First-principles data

The band of the Si-O stretch of OH bonded to Si (one mode per cell) at the reacting site after the step O-H* + HfCl4 → O-HfCl3* + HCl on silylated α-cristobalite SiO2(101) (OSiMe3 coverage 2.4 nm⁻², OH coverage 2.4 nm⁻²) (1.6 nm² cell) was studied in GGA-PBEsol (remark: not checked against measurements; one of several forms of this termination; the product may have lower forms; rough, from few k-points), where its per-cell infrared absorption intensity summed over x and y in the surface plane equals 55 km/mol.